Calculated properties

| crystal | case | method | remark | result |
|---|---|---|---|---|
| titanium–rhenium neutral-atom pair in isolation | vs. E<sub>cm</sub>, classical scattering on the repulsive part of V(r), lowest state found | scalar-relativistic ωB97M-V | not checked against measurements | σ<sub>m</sub> at 100 eV 3.89 Å²; σ<sub>m</sub> at 300 eV 2.58 Å²; σ<sub>m</sub> at 1000 eV 1.50 Å²; σ<sub>m</sub> at 3000 eV 0.805 Å² |
| amorphous In-Ga-Zn oxide (In:Ga:Zn = 3:2:1) | Ga atom (neighbours O at 1.79, 1.84, 1.87 and 1.87 Å; nearest metal Ga at 3.08 Å; 2.82 Å from the defect) at interstitial H (charge +1; as a hydroxyl; nearest metals Ga at 2.4 Å, In at 2.6 Å, Zn at 2.6 Å, Ga at 2.8 Å and In at 3.1 Å) | LAK on r2SCAN geometries | such values missed their lab check; a learned potential made the glass; the sign means little, as η is near 1 | gallium-71 quadrupolar coupling C_Q -14.0 MHz; quadrupole asymmetry parameter η 0.93 |
| SiH<sub>2</sub>Cl<sub>2</sub> adsorption on clean Ia-3 In<sub>2</sub>O<sub>3</sub>(111) | undissociated, 0.56 molecules/nm² | rev-vdW-DF2//r2SCAN+rVV10 | not checked against measurements; at best metastable, as a reacted form is lower in r2SCAN+rVV10 | adsorption energy, defined as E(adsorbate/surface) − E(surface) − E(free adsorbate) -0.69 eV |
| wurtzite Al0.75Sc0.25N with La on 8.33% of the cation sites | (0001) film at +2% biaxial strain, one quasi-random Al32Sc12La4N48 cell, uniform polarization reversal through the layered hexagonal structure | r²SCAN | not checked against measurements | polarisation switching barrier 233.8 meV per formula unit; energy of the polarization-reversed state with respect to the starting state, for a fixed dopant arrangement 23.8 meV per formula unit; spontaneous polarization P<sub>s</sub> (half the switched charge along c) 99.6 μC/cm² |
| formation of the loosely bound complex CHClCCl⁻ and a free Cl atom by DEA to C<sub>2</sub>HCl<sub>3</sub> in the gas phase | parent molecule: trichloroethylene | ωB97M-V//ωB97X-D3(BJ) | not checked against measurements | thermochemical threshold at 0 K 0.89 eV |
| reaction of TiBr<sub>4</sub> with N<sub>2</sub>H<sub>4</sub> to form Ti(NH<sub>2</sub>NH)Br<sub>3</sub> and HBr in the gas phase | - | ωB97M-V//ωB97X-D3(BJ) | this method missed its lab check on transition metals' reaction enthalpies | Δ<sub>r</sub>H(298 K) -8.8 kJ/mol; reaction Gibbs energy Δ<sub>r</sub>G at 100 °C and 1 bar -8.9 kJ/mol; reaction Gibbs energy Δ<sub>r</sub>G at 200 °C and 1 bar -9.5 kJ/mol; reaction Gibbs energy Δ<sub>r</sub>G at 300 °C and 1 bar -10.4 kJ/mol; reaction Gibbs energy Δ<sub>r</sub>G at 400 °C and 1 bar -11.5 kJ/mol |
| Si0.5Ge0.5(100)-(2×1), with one Cl on each dimer atom | etch step Cl2(g) → Cl (held as an anion, near the surface but with no covalent bond to it) + Cl (on the site's own Ge and its neighbour Si), with the surface's Ge-Si (the named bond) parted (the first reaction of Cl2 near the Ge-Si dimer bond of (*Si)2(*SiCl)GeCl), at a site where one Si atom starts bonded to Cl at 2.04, Ge at 2.38, Ge at 2.39, Ge at 2.46 Å, 1.22 nm² cell | HSE06-D3(BJ)//r2SCAN+rVV10 | r2SCAN+rVV10 missed its lab check on barriers; another bond may react more easily; one random arrangement of the alloy | activation energy E<sub>a</sub>, referenced to the adsorbed state 0.69 eV; E<sub>TS</sub> relative to the separated reactants 0.48 eV; activation energy of the reverse reaction 0.50 eV; overall activation barrier (maximum energy increase from any state to a subsequent one) 0.69 eV |
| pseudomorphic Au film on the bare W-terminated WC(0001) surface | 2 ML thick | r2SCAN+rVV10 | - | work function (WF) 4.93 eV; nearest-neighbor distance from the first layer to substrate W 2.79 Å; average Bader charge of the first-layer atoms -0.32 e; absolute Hirshfeld spin moment per atom of the top layer 0.00 μ_B; surface d-band center vs. E<sub>F</sub>, top layer -3.89 eV |
| Rh(cyclo-CCHCHCHCH)(CO)<sub>2</sub> adsorbed on the Rh(211) surface | - | rev-vdW-DF2 | this method missed its lab check | ΔE<sub>form</sub> (ref. Rh(s), CH<sub>4</sub>(g), H<sub>2</sub>O(g), H<sub>2</sub>(g)) 6.04 eV |
| Σ11 (77-1)/(-5-57)[1-10] asymmetric tilt grain boundary in rock-salt TiN | - | RPBE | not checked against measurements | σ<sub>GB</sub> (grain boundary energy) 2.111 J m-2 |
| alpha-quartz SiO<sub>2</sub> | C–Ga defect pair (C<sub>O</sub>–Ga<sub>Si</sub>), q = -1, S = 1, approximate C1 symmetry | DD-PBE0 on HSE06 geometries | - | total spin population on the C atoms 1.72 electrons; total spin population on the Ga atoms 0.03 electrons; total spin population on the O atoms 0.18 electrons; total spin population on the Si atoms 0.07 electrons |
| two-Si-backed N dangling-bond trap near the Si<sub>3</sub>N<sub>4</sub>-on-Si(001) interface | 1.6 Å into the amorphous Si3N4 from interface 1, total charge 0, reaction: N-H + H′2 → N-H′ + HH′ | r²SCAN | one path at one site in one model; more than one step, with one saddle converged; not checked against measurements | barrier for the forward reaction 2.22 eV; reverse reaction barrier 2.22 eV |
| [WO<sub>2</sub>F<sub>4</sub>]²⁻ in aqueous solution | singlet with an octahedral ligand arrangement | ωB97M-V/SMD//B3LYP-D4 with no outer waters | - | W IAO atomic charge 2.19 e; mean partial charge per fluorine ligand in the intrinsic atomic orbital basis -0.65 e; average oxo ligand charge (IAO) -0.80 e |
| a free-standing (100) film of 8 cation layers cut from tetragonal (P42/nmc) HfO2 | indexed on a 3.6 × 3.6 × 5.2 Å cell, with 3 NH3 taken up on each face per 37 Å² cell | r2SCAN+rVV10 | not checked against measurements | surface stress f along the 5.16 Å cell axis (f > 0 for tension) -0.86 N/m; surface stress τ transverse to the 5.16 Å unit-cell edge (τ > 0 tensile) 3.15 N/m; magnitude of the surface shear stress along the 5.16 Å cell edge 0.34 N/m |
| gas-phase reaction W(O)Et4 → W(O)HEt3 + C2H4 | - | CCSD(T)//PBE0-D3(BJ) | not checked against measurements | ΔH<sub>rxn</sub> at 298 K 80.2 kJ/mol |
| O vacancy in the vicinity of the a-Al<sub>2</sub>O<sub>3</sub>/a-HfO<sub>2</sub> interface | 0.9 Å into the amorphous HfO2 from interface 1, total charge 0, reaction: among the atoms of the O vacancy + H2, a step that breaks Hf-H, Hf-H and Al-H and forms Hf-H, Hf-H and Al-H | r²SCAN | one path at one site in one model; a more direct path may be much lower; not checked against measurements | relative energy of the transition state (zero: separated neutral site and H<sub>2</sub> gas molecule) 0.91 eV |
| a-Si<sub>3</sub>N<sub>4</sub> with 4.3 NH<sub>2</sub>/nm² and 4.3 NH/nm² | reaction N-H* + HfCl4 → N-HfCl3* + HCl at a full inhibitor layer of hexafluoroacetylacetone (enol) (bound by Hhfac + NH2* → C5HO2F6* + NH3; 1.7 per nm²), less one molecule per cell,, 1.16 nm² slab cell, gas phase at 10 Pa | transition-state theory on ωB97M-V//r2SCAN+rVV10 | not checked against measurements; an unconfirmed saddle; its edge-sharing tetrahedra may be unusually reactive; one patch of a glass that a learned potential made; the slab has a lower form; with estimated vibrations | log10(r<sub>net</sub> / s⁻¹) per site at 150 °C, competing reactions neglected -3.3; log10(r<sub>net</sub> / s⁻¹) per site at 250 °C, competing reactions neglected 0.0; log10(r<sub>net</sub> / s⁻¹) per site at 350 °C, competing reactions neglected 2.2 |
| rhombohedral Sb<sub>2</sub>Te<sub>3</sub> | Sb-site Al (Al<sub>Sb</sub>), atoms exchanged with reservoirs of the pure elements | HSE06 | an unsure finite-size correction; not checked against measurements | ΔH<sub>f</sub> (E<sub>F</sub> = E<sub>VBM</sub> + E<sub>g</sub>/2) -0.78 eV; thermodynamically stable charge state at E<sub>F</sub> = E<sub>VBM</sub> + E<sub>g</sub>/2 0.00 e; defect formation energy ΔH<sub>D</sub>,q (q = 0, E<sub>F</sub> = E<sub>V</sub>) -0.78 eV |
| atomistic model 2 of SiO<sub>2</sub> on the (110) surface of silicon | model's 104 Si atoms bonded to four Si in the Si in a stack | PBEsol on HSE06 geometries | atoms' shifts narrowly missed their lab check; one small model of the interface; the frozen core made Si's shifts 12% too large in test molecules | average initial-state Si 2p core-level shift relative to the mean binding energy inside the silicon -0.01 eV; lowest initial-state shift ΔE<sub>B</sub> of the Si 2p level relative to its mean in the interior of the silicon -0.61 eV; highest initial-state Si 2p XPS chemical shift from the mean peak position inside the silicon 0.31 eV |
| gaseous W(OMe)4 | name: tetramethoxotungsten | ωB97M-V without VV10//ωB97X-D3(BJ) | - | total dipole moment 1.59 D |
| gaseous AuF3⁺ | doublet, cation of: gold trifluoride | ωB97X-D3(BJ) | - | Hirshfeld charge on Au 1.17 e; min. signed Hirshfeld charge on one F atom -0.06 e; maximum Hirshfeld atomic charge q<sub>max</sub>(F) -0.05 e; Au Hirshfeld spin population 0.40; least positive Hirshfeld spin population of any fluorine atom -0.03; maximum Hirshfeld spin population on a single F atom 0.32 |
| bond scission in Mo(CO)3* to give Mo(CO)2* and CO* on a β-Mo2N(001) slab terminated by Mo and N atoms | - | rev-vdW-DF2 | this method puts whole depositions too far uphill; the surface itself rearranges | Δ<sub>r</sub>E for separately adsorbed species -0.69 eV |
| scission of AlBr<sub>3</sub>* into AlBr<sub>2</sub>* and Br* on γ-TiAl(110) terminated by Al | - | optB88-vdW//rev-vdW-DF2 | this method puts whole depositions too far uphill | Δ<sub>r</sub>E for separately adsorbed species 0.03 eV |
| a shorted capacitor of polar (Pca21) Hf0.5Zr0.5O2 (001) between TaN(001) electrodes | 8 cation planes thick, ordered alloy, rock-salt TaN strained to fit the film, abrupt single-domain model, polarization counted from cubic fluorite, planes counted from the interface that the polarization points away from | r2SCAN+rVV10 | not checked against measurements; the electrode is strained by up to 6.9% | Fermi-level density of states of cation layer 7 0.022 per eV per cation; Fermi-level density of states of cation layer 8 0.10 per eV per cation |